Calculated properties

crystal, system, functional, remark, result
Si vacancy near the interface of SiO2 on Si(001) under 1.5% biaxial compression, "Δz = 2.1 Å into Si from interface 1, site with coordination 4 (all Si)", HSE, one site in one model, "total spin magnetization in charge state +1 1 μ_B; R_min(Si-Si) across the vacancy (charge +1) 2.43 Å; largest local magnetic moment by Hirshfeld analysis, on Si, charge state +1 0.47 μ_B"
regular C-C bond with added O near the interface of SiO2 on the polar faces of 4H-SiC (model 4), "interface 1 (SiO2 on the silicon face, (0001), of 4H-SiC), 1.1 Å into the 4H-SiC", HSE, one site in one model; the defect moves or rebonds away from this site, "total spin magnetization in charge state 0 0.00 μ_B; nearest-neighbor distance of the O atom, to H, charge state 0 0.963 Å; IAO charge of the O atom, charge state 0 -0.55 e"
an O vacancy with added 2 H near the interface of amorphous SiO2 on amorphous InGaZnO4 (model 2), 3.2 Å into the amorphous InGaZnO4 from interface 1, HSE, one site in one model; the passivant doesn't stay bonded at the defect, total spin magnetization in charge state +2 0.00 μ_B